First-principles data

We ran DFT-r2SCAN on La₂Pt₃ZnP₄ (space group P4̄m2, tetragonal) and found that its permittivity at 633 nm (ε1) is 4.3 and its permittivity at 633 nm (ε2) is 14.

When ZnAlSn (space group P4/nmm, tetragonal) is calculated with DFT-r2SCAN, the permittivity at 633 nm (ε1) is -48 and the permittivity at 633 nm (ε2) is 32.